First-principles data

| formula | space group | functional | band-gap shift per unit pressure [meV/GPa] | theoretical derivative of the band gap with respect to ln V [eV] | theoretical dE_g^dir/d ln V [eV] | bulk modulus (K) [GPa] |
|---|---|---|---|---|---|---|
| C<sub>9</sub>H<sub>16</sub>B<sub>9</sub>CoP<sub>2</sub> | No. 2 | r²SCAN+rVV10 | -113 | 1.25 | 1.43 | 11.1 |